LuTaS4 (space group P2/c); GGA-PBEsol; hole mass (harmonic mean over directions) 0.390 m_e; median energy of the optical transitions 3.411 eV
KPuCO5 (space group P63/mmc); MACE-MPA-0 (machine-learned potential); formation energy -2.45 eV/atom
Ga6InP3Sb4 (space group R3m); GGA-PBEsol; volume 25.6 Å³/atom
TaRbBr6 (space group R-3m), on the lattice of RbTaCl6; GGA-PBEsol; hole mass (harmonic mean over directions) 1.028 m_e
Co2Mn2Y (space group I4/mmm), -1% biaxial strain in the (110) plane; PBEsol+DMFT; largest lasting moment of a d shell in the paramagnet 3.196 μB; largest instantaneous moment of a d shell 3.443 μB
Pb5ZnS3Te3 (space group P3m1), on the lattice of Pb5CdS3Te3; r²SCANh; onset of strong absorption (10 per μm) 1.938 eV; reflectance at 589 nm 46.25 %; refractive index at 589 nm 5.120; extinction coefficient at 589 nm 0.806; refractive index at 193 nm 1.189; extinction coefficient at 193 nm 1.841
OsSc2LiO6 (space group P21/c), +0.5% biaxial strain in the (001) plane; GW (G0W0@r²SCAN); calculated band gap 1.91 eV
Si3GeC4 (space group Amm2); GFN1-xTB (tight binding); volume 12.1 Å³/atom
CdNi2Sc (space group Fm-3m); GGA-PBEsol; bulk modulus 131 GPa
TlInF6 (space group R-3); TASK; calculated smallest direct gap 4.421 eV
Ni2Cu2YLa (space group P-3m1); PET-OMat-S (machine-learned potential); bulk modulus 81 GPa
InAlLa2O6 (space group R-3); GGA-PBEsol; formation energy -2.99 eV/atom
InNiPtMg (space group F-43m), at 4 GPa; TM; volume 15.0 Å³/atom
CuCr5Se8 (space group F-43m); MACE-MPA-0 (machine-learned potential); formation energy -0.47 eV/atom
C2H6N10O2 (space group P-1), at 2 GPa; rVV10 (remark: without LO-TO splitting); highest zone-center phonon 2978 cm-1
PbCuLa3S7 (space group P63); SevenNet-0 (machine-learned potential); volume 24.4 Å³/atom